association complex formed by HfF$_{4}$ and AlH(CH$_{3}$)$_{2}$ in the gas phase before they exchange ligands to yield HfHF$_{3}$ and Al(CH$_{3}$)$_{2}$F, multiplicity = 1 | ωB97X-D3(BJ) | entropy change from the isolated reactants at 298 K and 1 bar: -168.5 J/(mol K) | length of the additional Hf-C bond between the two reactants: 2.37 Å | Mayer bond order (MBO) of the additional Hf–C bond linking the reactants: 0.58 | Hirshfeld partial charge summed over the first reactant's atoms: -0.08 e
the gas-phase protolysis GeH4 + CH3OH → GeH3OCH3 + H2 | ωB97X-D3(BJ) | entropy change of the reaction at 298 K and 1 bar: -17.3 J/(mol K) | ΔZPVE from reactants to products: -15.3 kJ mol⁻¹
amorphous phase of In-Ga-Zn-O with 4:1:1 cation stoichiometry, Ga atom (neighbours O at 1.81, 1.82, 1.85 and 1.86 Å; nearest metal In at 3.02 Å; 2.65 Å from the defect) at interstitial H (charge +1; as a hydroxyl; nearest metals Zn at 2.5 Å, In at 2.6 Å, Ga at 2.6 Å, In at 2.7 Å and In at 3.0 Å) | r²SCAN ΔSCF (remark: not checked against measurements; a learned potential made the glass; without the cell's charged background, about 0.2 eV higher per unit of positive charge) | Ga 2p chemical shift in binding energy, referenced to the average of all Ga sites in the defect-free film: -0.51 eV
elementary step Al(CH$_{3}$)$_{2}$Cl$_{2}$* + * → Al(CH$_{3}$)Cl$_{2}$* + CH$_{3}$* on Al-terminated RuAl(100) | optB88-vdW//rev-vdW-DF2 (remark: the same calculation in rev-vdW-DF2 missed its lab check) | transition-state energy relative to the adsorbed reactant: 0.30 eV
amorphous InGaZnO$_{4}$ generated with a cooling rate of 270 K/ps, O atom (neighbours Zn at 1.89 Å (which has 4 O), Zn at 1.94 Å (4 O), Zn at 2.12 Å (5 O), In at 2.14 Å (5 O)), defect-free, melt-quenched sample 4 | r²SCAN ΔSCF (remark: not checked against measurements; a learned potential made the glass) | O 1s chemical shift in binding energy, referenced to the average of all O sites in the defect-free film: -0.37 eV
alpha-Si3N4 in P31c, interstitial Zn | r2SCAN (remark: the spin is unsure; a lower state may be missing) | number of unpaired electrons (q = +2): 0.0 | number of unpaired electrons (q = +1): 1 | number of unpaired electrons (q = 0): 0.0 | local magnetic moment on the Zn atom in charge state +1, within its PAW sphere: 0.40 μB
a-SiO$_{2}$ between two TaN(001) contacts (4.0 extra O/nm²), Ta atom (bonded to 6 N at 2.13 to 2.35 Å; 1.9 Å into the electrode from the electrode's outer plane) in a stack | LAK ΔSCF on r²SCAN geometries (remark: atoms' shifts narrowly missed their lab check; one small model of the interface) | Ta 4f binding-energy shift from gaseous TaF$_{5}$ (Fermi-level reference for the solid, vacuum-level reference for the gas): -12.02 eV | E$_{B}$(Ta 4f) − mean E$_{B}$(Ta 4f, electrode interior): -0.29 eV
XeF$_{2}$ adsorbed on Ru(0001)-(2×2)-O with 0.25 ML O in hcp hollows, coverage 0.99 per nm², reacted: split into Xe (on Ru) and 2 × F (on Ru), 2 Xe-F bonds opened | r²SCAN+rVV10 (remark: not checked against measurements) | adsorption energy with surface reaction, referenced to the gas-phase molecule (exothermic negative): -5.49 eV